Simulation summary

Calculations on Pu2Rh2In [P4/mbm] with DFT-PBEsol yield an average DOS within approximately ±0.2 eV of the Fermi level of 2.723 states/eV per atom, a spin polarisation in the vicinity of the Fermi level of 82.16 % and a largest atomic spin magnetic moment of 4.561 μ_B.